{"compound": "Pd₂AgCu₃", "space_group": "P4/mmm, No. 123", "method": "HSE06", "volume [Å³ per atom]": 14}